Computed values

Task: estimate the r²SCAN+rVV10 on rev-vdW-DF2 geometries result for an ordered monolayer of the thiol C12H26S (R-SH → RS* + H*, R = dodecyl, H* on a surface anion) on clean (1-102) facet of α-phase Al2O3 (remark: this kind of calculation missed its lab check).
Answer: most favorable packing density by energy per molecule (2.74 or 4.11) 4.11 molecules/nm²